Computed values

crystal; space group; method; result
RuErSi; Pnma, orthorhombic; r²SCAN; "imaginary part of the dielectric constant due to interband transitions at 3 eV 15; imaginary part of the dielectric constant due to interband transitions at 5 eV 8.1"
Y4PtAl; F-43m; r²SCAN; "imaginary part of the dielectric constant due to interband transitions at 3 eV 9.1; imaginary part of the dielectric constant due to interband transitions at 5 eV 8.2"
Rh5PdGa6; Immm; r²SCAN; "imaginary part of the dielectric constant due to interband transitions at 3 eV 11; imaginary part of the dielectric constant due to interband transitions at 5 eV 5.0"
ScRu2Si; Fm-3m; r²SCAN; "imaginary part of the dielectric constant due to interband transitions at 0.5 eV 69; imaginary part of the dielectric constant due to interband transitions at 0.75 eV 26; imaginary part of the dielectric constant due to interband transitions at 1 eV 15; imaginary part of the dielectric constant due to interband transitions at 1.25 eV 7.1; imaginary part of the dielectric constant due to interband transitions at 1.5 eV 3.5; imaginary part of the dielectric constant due to interband transitions at 2 eV 12"